In₂Ca₃As₄ (Pnnm, orthorhombic), -1.5% biaxial strain parallel to (010); PBEsol; maximum first-shell bond length around arsenic 3.229 Å; out-of-plane strain normal to (010) 0.915 %
Al₂InAs₂Sb (Imm2, orthorhombic); PBEsol; maximum first-shell bond length around arsenic 2.639 Å
Ga2AlAs3 (Imm2), +0.8% uniaxial strain along [010]; PBEsol; maximum first-shell bond length around arsenic 2.473 Å; avg. transverse strain εT -0.204 %
In3Ga2As2Sb3 (Cm), +1.5% uniaxial strain along [100]; PBEsol; maximum first-shell bond length around arsenic 2.667 Å; avg. transverse strain εT -0.347 %
Nb₃TaAs₂P₂ (Cm, monoclinic), uniaxial [010] strain of -0.8%; PBE; maximum first-shell bond length around arsenic 2.646 Å; avg. transverse strain εT 0.267 %
HfZrAs2P2 (Pm), -2.4% uniaxial strain along [100]; PBE; maximum first-shell bond length around arsenic 2.971 Å; avg. transverse strain εT 0.642 %
GaCa₄LiAs₄ (Cm, monoclinic), uniaxial [001] strain of +0.8%; PBE; maximum first-shell bond length around arsenic 3.111 Å; avg. transverse strain εT -0.194 %
Nb₂AsP (Imm2, orthorhombic), uniaxial [001] strain of -0.75%; PBEsol; maximum first-shell bond length around arsenic 2.599 Å; avg. transverse strain εT 0.200 %
Ga₃PAs₂ (Imm2, orthorhombic), uniaxial [001] strain of -0.75%; PBE; maximum first-shell bond length around arsenic 2.483 Å; avg. transverse strain εT 0.225 %
Ga4P3As (Amm2), at 3 GPa; PBE; maximum first-shell bond length around arsenic 2.425 Å; change in cell volume -3.720 %
Ga₄In₂PAs₅ (Pm, monoclinic), +0.8% biaxial strain parallel to (001); PBE; maximum first-shell bond length around arsenic 2.681 Å; out-of-plane strain normal to (001) -0.430 %
Nb₂TaAsO₁₀ (Pm, monoclinic), uniaxial [010] strain of -1%; r2SCAN; maximum first-shell bond length around arsenic 1.934 Å; avg. transverse strain εT 0.283 %
Bi3AsO7 (P-1); PBE; maximum first-shell bond length around arsenic 1.993 Å
Mn2PAs (Pmc21), -1.5% biaxial strain in the (001) plane; PBE; maximum first-shell bond length around arsenic 2.428 Å; out-of-plane strain normal to (001) 1.067 %
B₃NPAs (Cm, monoclinic), pressure: 5 GPa; PBEsol; maximum first-shell bond length around arsenic 2.067 Å; change in cell volume -2.606 %
Al₂In₄N₃As₃ (Pmm2, orthorhombic), -1% biaxial strain parallel to (001); PBEsol; maximum first-shell bond length around arsenic 2.603 Å; out-of-plane strain normal to (001) 1.468 %
AlGa₂InAs₄ (Pm, monoclinic), uniaxial [010] strain of +0.8%; PBEsol; maximum first-shell bond length around arsenic 2.620 Å; avg. transverse strain εT -0.200 %
GaAlAsP (Pmm2, orthorhombic), -2.4% biaxial strain parallel to (010); r2SCAN; maximum first-shell bond length around arsenic 2.425 Å; out-of-plane strain normal to (010) 1.462 %
Al₅GaAs₆ (Pmm2, orthorhombic), -1.5% biaxial strain parallel to (001); PBE; maximum first-shell bond length around arsenic 2.478 Å; out-of-plane strain normal to (001) 1.379 %
AlGa₂In₂As₅ (Imm2, orthorhombic); PBEsol; maximum first-shell bond length around arsenic 2.612 Å
CdSb-type ZnAs, uniaxial [010] strain of +1.2%; PBE; maximum first-shell bond length around arsenic 2.708 Å; avg. transverse strain εT -0.310 %
AsI₃ (R3̄, rhombohedral), pressure: 1 GPa; r²SCAN+D3(BJ) (remark: doubtful); maximum first-shell bond length around arsenic 2.966 Å; change in cell volume -8.501 %
GaAl2AsSb2 (Imm2); PBEsol; maximum first-shell bond length around arsenic 2.516 Å
AgCuMn2As2 (Pm), -0.75% uniaxial strain along [100]; PBE; maximum first-shell bond length around arsenic 2.858 Å; avg. transverse strain εT 0.225 %